We ran PBEsol on Ga1 Ni2 Pt1 (space group I4̄m2, #119) and found that its calculated bandgap is 0.00 eV. We ran PBE0@PBE on BiAlB2O6 (space group C2) (+3.38% shear strain between [100] and [010]) and found that its calculated bandgap is 6.35 eV. We ran r²SCAN+D3(BJ) on Cl1 P1 Ta1 (space group Cm, #8) and found that its shortest Ta–X distance (X in the first shell) is 2.411 angstrom and its longest Ta bond length in the first coordination shell is 2.669 angstrom. When TaRh2 (space group Immm) (on the lattice of TaPt2) is calculated with AM05, the calculated bandgap is 0.00 eV. We ran r2SCAN on K4 Ni1 Pd1 S4 (space group C2/m, #12) (-1.2% biaxial strain in the (001) plane) and found that its volume is 23.1 Å^3/atom. We ran r2SCAN on Al4 Fe1 Rh2 (space group I4/mmm, #139) and found that its near-Fermi-level density of states (DOS, window half-width ≈ 0.2 eV) is 0.361 states/eV per atom, its isotropic shear modulus μ (Hill approximation) is 101.0 GPa, its Hill-averaged Young's modulus is 253.8 GPa, its C11 is 292.7 GPa, its C12 is 110.4 GPa and its C13 is 117.3 GPa. When Mg1 S2 Sn1 (space group P4/mmm, #123) is calculated with LDA, the near-Fermi-level density of states (DOS, window half-width ≈ 0.4 eV) is 0.094 states/eV per atom. We ran r2SCAN on ordered RhAl₁.₅In₁.₅ (space group Pmc2₁, #26) and found that its a is 7.946 angstrom, its unit cell dimension b is 5.215 angstrom, its lattice parameter c is 7.075 angstrom, its density is 7.149 g/cm^3, its mean nearest-neighbour distance is 2.597 angstrom and its shortest In–X distance (X in the first shell) is 2.712 angstrom. When Au5Zn (space group P-62m) (-1.5% uniaxial strain along [0001]) is calculated with PBEsol, the near-Fermi-level density of states (DOS, window half-width ≈ 0.2 eV) is 0.275 states/eV per atom, the energy difference ΔE with respect to the unstrained lattice is 1.204 meV/atom and the uniaxial stress σ (positive in tension) is -1.102 GPa. We ran PBEsol on Cu1 Ru4 Ta3 (space group Pmmm, #47) (-2% uniaxial strain along [001]) and found that its volume is 14.7 Å^3/atom. When Br1 Co1 Te1 (space group P3m1, #156) (on the lattice of RhTeBr) is calculated with vdW-DF2, the C33 is 15.94 GPa, the C44 is 4.97 GPa and the VRH Poisson's ratio is 0.238. When Ag2 Ge1 Mn1 S4 (space group I4̄, #82) (spins up-up-down) is calculated with PBEsol, the mean nearest-neighbour distance is 2.321 angstrom. We ran vdW-DF2 on Au2 Cs3 I1 (space group P4/mmm, #123) and found that its C13 is 7.26 GPa, its C33 is 22.27 GPa, its C44 is 6.32 GPa, its VRH Poisson's ratio is 0.266, its polycrystalline longitudinal sound velocity is 1.995 km s⁻¹ and its transverse wave speed cT in a polycrystalline solid is 1.127 km s⁻¹. When Ag1 Cu1 Fe2 Pt6 (space group Cm, #8) is calculated with LDA (remark: doubtful: it includes the strain energy of another functional's geometry), the enthalpy of formation is -0.04 eV per atom. We ran r2SCAN on Ag4 Ba2 Ga1 In3 (space group P4̄m2, #115) and found that its volume is 26.2 Å^3/atom. We ran HSE06 on Br4 Cl2 Ga2 Pd1 (space group I4/mmm, #139) and found that its calculated bandgap is 0.94 eV.